Q: What does DFT-r2SCAN give for KBaNiUO6 (space group P4/nmm)?
A: The largest atomic magnetic moment is 0.88 μB, the spontaneous magnetization is 0.00 T and the energy by which FM order is favored over the best competing order is -3 meV per magnetic atom.

Task: estimate the r²SCAN0 result for Sr2CrO3 (space group Immm).
Answer: largest atomic magnetic moment 2.85 μB, spontaneous magnetization 0.00 T and energy by which FM order is favored over the best competing order -197.5 meV per magnetic atom